Calculated properties

compound & symmetry & system & method & remark & E_f [eV] \\
\hline
In4Al4PAs7 & No. 160 & neutral indium-site vacancy (site 4 of 4), 48-atom supercell, referenced to the pure elements & r²SCAN+D3(BJ) & doubtful: it includes the strain energy of another functional's geometry & 3.67 \\
YSc3In3N7 & No. 8 & neutral indium-site vacancy (site 1 of 3), 42-atom supercell, referenced to the pure elements & SevenNet-l3i5 (machine-learned potential) & - & 2.38 \\